Ti$_{3}$SrBa$_{2}$O$_{9}$ (Cmmm) (uniaxial [100] strain of +2.4%) was studied in r2SCAN, where its lattice constant a equals 5.753 Å, its lattice constant b equals 16.77 Å, its lattice constant c equals 3.942 Å, its density equals 5.672 g/cm³, its mean distance to the nearest neighbour equals 2.145 Å and its shortest distance from Ba to its first shell of neighbours equals 2.803 Å.